According to transition-state theory on rev-vdW-DF2//r2SCAN+rVV10, the reaction O-[C4H12NSi]* + AlMe2(OiPr) → O-AlMe(OiPr)* + [C4H12NSi]Me (AlMe2(OiPr) = isopropoxodimethylaluminium) at a full inhibitor layer of bis(dimethylamino)dimethylsilane (bound by SiMe2(NMe2)2 + H* → SiC4H12N* + C2H7N; 2.1 per nm²) on amorphous SiO2 with 4.1 OH per 100 Å² of surface (supercell area 1.45 nm², p_gas = 10 Pa) (remark: not checked against measurements; one patch of a glass that a learned potential made; the slab has a lower form; with estimated vibrations) has a log10 of the site-normalised net rate (s⁻¹) at 150 °C, parallel reactions not considered of -14.0, a log10 of the site-normalised net rate (s⁻¹) at 250 °C, parallel reactions not considered of -12.0 and a log10 of the site-normalised net rate (s⁻¹) at 350 °C, parallel reactions not considered of -10.6.
According to DFT (r2SCAN), NiSi (MnP-type), (110) twin boundary, Ru on Ni site (solute on the roomiest Ni site, 0.68 nm² of boundary per solute atom) (remark: not checked against measurements) has an E_seg relative to a substitutional site in bulk NiSi (negative if bound) of -0.10 eV.
According to r2SCAN ΔSCF on r2SCAN+rVV10 geometries, an N atom (bonded to N and C, and to Al of the surface) of intact adsorbed benzotriazole on amorphous Al2O3 with 7.2 OH per nm² (coverage 0.90 per nm²) (remark: not checked against measurements; one small patch, and a learned potential made the glass; the surface is metastable, as it has a lower form) has a core-level N 1s binding-energy shift (relative to N bonded to N and C in gaseous benzotriazole) of 0.28 eV, an initial-state part of the N 1s shift (relative to N bonded to N and C in gaseous benzotriazole) of 1.40 eV and a final-state (screening) part of the N 1s shift (relative to N bonded to N and C in gaseous benzotriazole) of -1.12 eV.
According to B3LYP-D4/C-PCM, the attack of water on Si(OH)3-OSn(OH)3 (a cluster representing tin silicate) that breaks the Si–O bond in aqueous solution (extra explicit H2O: 3, medium: pure water, mechanism: associative) (remark: this method missed its lab check; the metal has fewer neighbors than in many solids, so may react far more easily than its film; the metal may hold too few waters; forms with a further bridge, which can be much lower, were left out) has a Gibbs free energy increase at 25 °C between the two points that define the ωB97M-V barrier of 82.8 kJ mol⁻¹.
According to DFT (r2SCAN), the (011)-oriented head-to-tail 90° domain wall in the Pca21 phase of HfO2 (a twin that exchanges b and c, by the operation (a,c,b)) (remark: not checked against measurements) has an EDW of 320.2 mJ/m², an Eb for whole-wall migration by one step, oxygen staying within its cation tetrahedron of 14.3 mJ/m² and a ΔP across the domain wall with O confined to its cation tetrahedron of 73.9 μC cm⁻².
According to optB86b-vdW, parallel-stacked bilayer BN (Ab Bc registry) (compressed along the stacking direction at 8 GPa, stacking written bottom first, anions in caps) (remark: not checked against measurements) has an out-of-plane potential difference (top minus bottom, in vacuum) of 336.9 mV, an interlayer shear mode (SM) frequency for rigid layers of 62.5 1/cm, an ω_LBM (rigid layers) of 165.9 1/cm and a change in average atomic-site electrostatic potential from the bottom layer to the top layer of 326.5 mV.
At the scalar-relativistic r2SCAN level, an isolated pair of neutral Ru and Rh atoms (lowest electronic state found, relative to the separate atoms) (remark: not checked against measurements) shows an interaction energy at a separation of 1.3 Å of 38.86 eV, an interaction energy at a separation of 1.4 Å of 22.00 eV, an interaction energy at a separation of 1.5 Å of 11.92 eV, an interaction energy at a separation of 1.6 Å of 5.790 eV, an interaction energy at a separation of 1.8 Å of -0.284 eV and an interaction energy at a separation of 2 Å of -2.412 eV.
According to DFT (r2SCAN), an O atom (bonded to 3 Ga; 3.26 Å from the defect) at interstitial H (charge -1; as a hydroxyl; nearest metals Ga at 2.6 Å, Ga at 2.6 Å, Ga at 2.8 Å, Ga at 2.9 Å and Ga at 3.1 Å) in amorphous form of Ga2O3 (remark: not checked against measurements; a learned potential made the glass; metals trap two of the electrons, and in HSE06 such forms are almost never as stable as charge +1; includes a lasting rearrangement of the glass; without the cell's charged background, about 0.2 eV higher per unit of positive charge; with the core hole its sign may differ) has an initial-state O 1s core-level binding energy shift relative to the O average in the defect-free film of 0.41 eV and an initial-state O 1s core-level shift (CLS) from the same atom's binding energy in the pristine structure of 0.32 eV.
At the harmonic transition-state theory on optB88-vdW//rev-vdW-DF2 level, the reaction AlH(CH3)2Cl* + TaCl4* → Al(CH3)2Cl* + TaHCl4* on Al-terminated Al3Ta(110) (remark: the same calculation in rev-vdW-DF2 missed its lab check on barriers; the program warned about an electronic state; the barrier may be too low, as DFT didn't follow the whole path; a much lower path may exist) shows a log10 of the forward rate constant in s⁻¹ at 200 °C, per site at unit coverages of -3.7, a log10 of the forward rate constant in s⁻¹ at 300 °C, per site at unit coverages of -0.9 and a log10 of the forward rate constant in s⁻¹ at 400 °C, per site at unit coverages of 1.0.
According to r2SCAN+rVV10, a 3-layer stack of WS2 in AbA CaC AbA stacking (sites lettered from the bottom, anions in capitals) has an interlayer distance between the facing atomic planes of layers 1 and 2 from the bottom of 3.131 Å and an interlayer distance between the facing atomic planes of layers 2 and 3 from the bottom of 3.131 Å.
At the PBE0-D3(BJ)//ωB97X-D3(BJ) level, the gas-phase dissociative electron attachment e⁻ + IrCl2 → IrCl + Cl⁻ (remark: not checked against measurements) shows a thermochemical threshold Eth(0 K) of 0.50 eV.
According to rev-vdW-DF2 on r2SCAN+rVV10 geometries, single Mn atom on freestanding pristine monolayer HfSe2 in the 1T phase (remark: not checked against measurements) has a through-plane migration barrier across the sheet from the landing site of 1.76 eV.